Simulation summary

When rhombohedral Ca2BN2Cl (R-3m, rhombohedral) is calculated with r2SCANh, the magnetic moment per atom is 0.0 Bohr magnetons per atom.

When tetragonal CsSrRh4As4 (P4/mmm, tetragonal) is calculated with r2SCAN meta-GGA, the formation energy from the elements is -0.8 eV per atom.

We ran r2SCAN meta-GGA on tetragonal Ti4BeB (P4/nbm, tetragonal) and found that its magnetic moment per atom is 0.0 Bohr magnetons per atom.

We ran rVV10 on brucite MDH and found that its magnetic moment per atom is 0.0 Bohr magnetons per atom.

When monoclinic BaCa2I3Br3 (P2/m, monoclinic) is calculated with DFT (PBE), the mean atomic volume is 58 Å³ per atom.

When tetragonal LaFe2P4 (I4/mmm, tetragonal) is calculated with r2SCAN meta-GGA, the formation energy from the elements is -0.7 eV per atom.

We ran DD-r2SCANH with spin-orbit coupling on Li9SbAs2 (I4/mmm) and found that its bandgap difference (lowest direct − fundamental, DD-r2SCANH) is 0.39 eV.

When orthorhombic ScCoSi (Pnma, orthorhombic) is calculated with r2SCAN meta-GGA, the mean atomic volume is 15 Å³ per atom.

We ran r2SCAN meta-GGA on orthorhombic PrTi3Bi4 (Fmmm, orthorhombic) (remark: 4f levels left out) and found that its calculated E_g is 0.0 eV.

When triclinic barium hexafluorophosphate (P-1, triclinic) is calculated with rev-vdW-DF2, the magnetic moment per atom is 0.0 Bohr magnetons per atom.

We ran r2SCAN+U on La2CoAlO6 (Fm-3m) and found that its magnetic moment per atom is 0.0 Bohr magnetons per atom.

We ran HSE06 hybrid DFT on tetragonal CuNi3O4 (I4/mmm, tetragonal) and found that its bandgap calculated with the HSE06 hybrid functional is 2.24 eV.

We ran r2SCAN meta-GGA on monoclinic Bi2ThO4F2 (C2/m, monoclinic) and found that its formation energy from the elements is -2.6 eV per atom.

We ran DFT (PBE) on orthorhombic titanium(II) selenide (Pnma, orthorhombic) and found that its shear elastic modulus is 62 GPa and its E is 156 GPa.

We ran r2SCAN+U on cubic Sr4Mn3SnO12 (Im-3m, cubic) and found that its mean atomic volume is 12 Å³ per atom.

We ran r2SCAN+U on orthorhombic Ba3TiRe2O9 (Amm2, orthorhombic) and found that its formation energy from the elements is -2.7 eV per atom.

We ran r2SCAN meta-GGA on L12 Mn3Ge (Pm-3m) and found that its ρ_calc is 7.14 g/cm3, its energy above the convex hull of competing phases is 16 meV/atom and its DOS at the Fermi level is 0.54 per eV per atom.

We ran DFT (PBE) on La2SI2 (P-3m1) and found that its ρ_calc is 4.99 g/cm3, its energy above the convex hull of competing phases is -61 meV/atom, its cohesive energy is 4.62 eV per atom and its DOS at the Fermi level is 0.31 per eV per atom.

When triclinic Nb2I2Br5Cl (P1, triclinic) is calculated with r2SCAN meta-GGA, the formation energy from the elements is -1.0 eV per atom.

We ran r2SCAN meta-GGA on monoclinic Co3GeSi2 (P2_1, monoclinic) and found that its formation energy from the elements is -0.3 eV per atom.

When hexagonal La5Pb3I (P6_3/mcm, hexagonal) is calculated with DFT (PBE), the largest local moment is 0.28 μ_B, the saturation magnetisation μ_0M_s is 0.07 T, the abs(P(E_F)) is 44 % and the ferromagnetic stabilization energy relative to the lowest competing magnetic order is 9 meV per magnetic atom.

When tetragonal potassium hexabromostannate(IV) (P4/mnc, tetragonal) is calculated with r2SCAN+rVV10, the mean atomic volume is 32 Å³ per atom.

We ran r2SCAN meta-GGA on tetragonal Mg2SiS4 (I-42m, tetragonal) and found that its ρ_calc is 2.07 g/cm3.

We ran DFT (PBE) on Sc2Ir (Fddd) and found that its calculated E_g is 0.0 eV.